Computed values

formula  symmetry  functional  Debye temperature derived from elastic moduli [K]
MoSb  P6̄m2, no. 187  DFT-PBE  348.2
CSi₉  Imm2, no. 44  GFN1-xTB (tight binding)  589.6
ordered CsSn₂Cl₂.₅Br₂.₅  Cm, no. 8  DFT-PBE  114.2
B7N2P3As2  Imm2  PET-OMat-S (machine-learned potential)  835.3